CCSD(T)//ωB97X-D3(BJ) gives the dissociation of SOCl into SCl and O in the gas phase (remark: not checked against measurements) a bond dissociation energy at 0 K of 4.70 eV.
B2GP-PLYP-D3(BJ)//ωB97X-D3(BJ) gives the gas-phase dissociation BMeF → BF + CH3 (remark: not checked against measurements) a bond dissociation energy at 0 K of 2.17 eV.